At the LDA level, Y4LiZn [P4/mmm] shows an atomic volume of 24.7 Å^3/atom.